DFT-HSE06 predicts that Ba2AlSbO6 (Fm-3m, No. 225) has a theoretical smallest direct gap of 3.23 eV.

DFT-r2SCAN predicts that Sr8PN3I4 (R-3m, No. 166) has a density ρ of 4.58 g cm⁻³, a decomposition energy ΔEd (compound minus competing phases) of 41 meV per atom and a cohesive energy of 3.68 eV/atom.